Simulation summary

Task: estimate the TASK result for Cr$_3$NbHf$_2$N$_6$ (P3m1).
Answer: magnetization M 0.69 μB per atom

Task: estimate the PET-OMAD-S (machine-learned potential) result for NaBaHgBi (F$\bar{4}$3m) ((111) biaxial strain, ε = +1%).
Answer: mean atomic volume 32.6 Å^3/atom

Q: What does HSE06 give for LiSc2OsO6 (P21/c) (+1.5% biaxial strain in the (001) plane, other dimensions held)?
A: The maximum site-projected spin moment is 2.215 μB.

Q: What does PBEsol give for Rb$_2$NaTa$_3$O$_9$ (P$\bar{3}$m1) (constrained to the K$_2$NaTa$_3$O$_9$ lattice)?
A: The effective mass of electrons is 0.38 m₀.

Q: What does r²SCAN give for Ir$_3$Pt$_5$ (P4/mmm)?
A: The mass density is 21.55 g/cm3, the average nearest-neighbor distance ⟨d$_{NN}$⟩ is 2.741 Å, the a is 2.770 Å, the unit cell dimension c is 15.58 Å and the ⟨d$_{NN}$⟩ (Pt site, 12-fold coordination) is 2.773 Å.

Task: estimate the rMGGAC result for Fe2In (P-3m1) (on the lattice of Fe2Al).
Answer: magnetization M 1.65 μB per atom

Q: What does PBEsol give for PbAgAsS$_4$ (I$\bar{4}$) (remark: doubtful: two programs disagree under PBEsol)?
A: The mean atomic volume is 27.7 Å^3/atom.

Task: estimate the PET-OMAD-S (machine-learned potential) result for 36H-SiC (P3m1) (uniaxial [0001] strain of +4.5%).
Answer: strain energy per atom 31.25 meV/atom and axial stress under uniaxial loading (tensile positive) 20.91 GPa

Task: estimate the PBEsol result for Ba2SrTi3O9 (Amm2) (-1.5% biaxial strain in the (010) plane).
Answer: calculated band gap E$_g$ 2.04 eV

Q: What does HSE06 give for Bi$_2$O$_3$ (P$\bar{4}$2$_1$c)?
A: The calculated band gap E$_g$ is 2.63 eV.
As measured, it has a band gap of 2.58 eV (β, tetragonal).

Task: estimate the SCAN+rVV10 result for Fe3Ni2 (P4/mmm).
Answer: calculated band gap E$_g$ 0.00 eV

Q: What does HSE06 give for NiAs-type MgTe (P63/mmc) (+2% uniaxial strain along [11-20])?
A: The calculated minimum direct band gap is 2.598 eV, the reciprocal of the direction-averaged inverse hole effective mass is 0.304 m₀, the strain energy per atom is 2.019 meV/atom and the axial stress under uniaxial loading (tensile positive) is 1.182 GPa.
Experiment gives unstrained MgTe (zincblende, F-43m) a band gap of 3.4 eV (direct, low temperature).